{"compound": "diamond-cubic Ge", "space_group": "Fd-3m", "system": "interstitial vanadium (V, which isn't a vacancy), at the measured lattice, charge +1, spin 2, about Td symmetry, nucleus: Ge with 4 Ge at 2.45 to 2.51 Å and 1 V at 2.85 Å, 2.85 Å from the atom with the most spin, mean of 6 alike", "method": "DD-PBE0 on HSE06 geometries", "remark": "a mean over unlike nuclei or directions; the isotropic part lacks core polarization", "a_iso(⁷³Ge) [MHz]": 0.35, "anisotropic ⁷³Ge hyperfine coupling constant b (A∥ = a + 2b) [MHz]": -0.92}
{"compound": "wurtzite AlN", "system": "pair made of Ge replacing Al and Sc replacing Al, charge 0, spin 1/2, about C1 symmetry, nucleus: Ge with 4 N at 1.89 to 1.97 Å, part of the defect and with the most spin", "method": "DD-PBE0 on HSE06 geometries", "remark": "this charge is never the stable one; the isotropic part lacks core polarization", "a_iso(⁷³Ge) [MHz]": -151, "anisotropic ⁷³Ge hyperfine coupling constant b (A∥ = a + 2b) [MHz]": -9.87}